We ran r2SCAN+rVV10 on Sr₂MgRh in No. 160 and found that its mean Bader charge (Sr) is 0.99 e, its mean Bader charge (Mg) is 1.07 e and its mean Bader charge (Rh) is -3.04 e.
We ran r2SCAN on Y₃Rh₄Zn₄ in No. 71 and found that its mean Bader charge (Y) is 1.72 e, its mean Bader charge (Rh) is -1.30 e and its mean Bader charge (Zn) is 0.01 e.